Simulation summary

Ba₄Ca₈Al₃Pb [Cm] by r2SCAN meta-GGA -> average distance between Al and its 9 nearest neighbours 3.478 Å, average distance between Pb and its 9 nearest neighbours 3.508 Å